Computed values

When Ge substituting for Cd in stannite Cu2CdSiTe4 (I-42m) (1 in 4) is calculated with r2SCAN, the length of lattice vector a is 6.177 Å, the unit-cell edge length c is 11.80 Å, the average distance from the impurity site to the 4 nearest atoms is 2.892 Å and the ΔV$_{atom}$/V$_{atom}$ is 0.463 %.
We ran HISS on the (10-10) surface of Cs3F2Cl (P-3m1) (11.4 Å film) and found that its computed direct band gap is 5.928 eV.
We ran HSE03 on tetragonal Ti$_4$IrCu(110) (P4/mmm) (8.5 Å film) and found that its computed energy band gap is 0.00 eV.
When the point defect V$_{\mathrm{Ti}}^{0}$ (14-fold site) in orthorhombic Ti$_4$GaC$_2$ (Cmcm) (42-atom cell) is calculated with r2SCAN, the electronic density of states near the Fermi level (within about 0.4 eV) is 0.504 states/eV per atom.